DFT results

DFT-r2SCAN gives Li4ZrS4 in I-42m (remark: without LO-TO splitting) an ω_max(Γ) of 460 1/cm.
DFT-PBEsol predicts that ordered Sr0.75Ba0.25S in P4/mmm, #123 (remark: without LO-TO splitting) has an ω_max(Γ) of 253 1/cm.
PET-MAD-S 1.6 (machine-learned potential) gives MgLaAg2Zn2 in P-3m1 (remark: without LO-TO splitting) an ω_max(Γ) of 199 1/cm.
DFT-PBEsol gives Zn2SnSe4 in I-4, #82 (at 1.5 GPa) (remark: without LO-TO splitting) an ω_max(Γ) of 245 1/cm.